{"formula": "La2CuN2", "sg": "I4/mmm", "xc": "r²SCAN", "minimum Cu–N interatomic distance [Å]": 1.88, "minimum La–N interatomic distance [Å]": 2.38}
{"formula": "Zr2SiSb3", "sg": "P-4m2", "xc": "r²SCAN", "minimum Si–Sb interatomic distance [Å]": 2.77, "minimum Zr–Sb interatomic distance [Å]": 2.95, "minimum Zr–Si interatomic distance [Å]": 2.95}
{"formula": "tetragonal BiSn₂Sr", "sg": "P4/mmm, no. 123", "xc": "r2SCAN+rVV10", "closest Sn–Sn contact distance [Å]": 3.40, "minimum Sr–Bi interatomic distance [Å]": 3.40}
{"formula": "hexagonal Co₃Ta₄", "sg": "P6/mmm, no. 191", "xc": "r²SCAN", "closest Co–Co contact distance [Å]": 2.42, "closest Ta–Ta contact distance [Å]": 2.51}
{"formula": "tetragonal GaZnCu₂La", "sg": "I4̄m2, no. 119", "xc": "r²SCAN", "closest Cu–Cu contact distance [Å]": 2.47, "minimum Cu–Ga interatomic distance [Å]": 2.49, "minimum Cu–Zn interatomic distance [Å]": 2.49, "minimum La–Cu interatomic distance [Å]": 3.23}
{"formula": "monoclinic La₂SiO₅", "sg": "C2/c, no. 15", "xc": "r²SCAN", "minimum Si–O interatomic distance [Å]": 1.62, "minimum La–O interatomic distance [Å]": 2.34}
{"formula": "monoclinic Zn₃CoSc₆", "sg": "P2₁/m, no. 11", "xc": "r²SCAN", "minimum Sc–Co interatomic distance [Å]": 2.61, "minimum Sc–Zn interatomic distance [Å]": 2.74}
{"formula": "cubic Rh₄Nd₃Ge₁₃", "sg": "Pm3̄n, no. 223", "xc": "r²SCAN", "minimum Rh–Ge interatomic distance [Å]": 2.50, "closest Ge–Ge contact distance [Å]": 2.65, "minimum Nd–Ge interatomic distance [Å]": 3.18}
{"formula": "trigonal Cs₃ClF₂", "sg": "P3̄m1, no. 164", "xc": "r2SCAN+rVV10", "minimum Cs–F interatomic distance [Å]": 3.00, "minimum Cs–Cl interatomic distance [Å]": 3.39}
{"formula": "Ag7Zn2In2", "sg": "Imm2", "xc": "r²SCAN", "minimum Ag–Zn interatomic distance [Å]": 2.65, "closest Zn–Zn contact distance [Å]": 2.69, "minimum Ag–In interatomic distance [Å]": 2.77, "closest Ag–Ag contact distance [Å]": 2.79}
{"formula": "AgPSe3", "sg": "P21/c", "xc": "r2SCAN+rVV10", "minimum P–Se interatomic distance [Å]": 2.18, "minimum Ag–Se interatomic distance [Å]": 2.62}
{"formula": "monoclinic YbCaAt₄", "sg": "P2/m, no. 10", "xc": "r2SCAN+rVV10", "minimum Yb–At interatomic distance [Å]": 3.21, "minimum Ca–At interatomic distance [Å]": 3.22}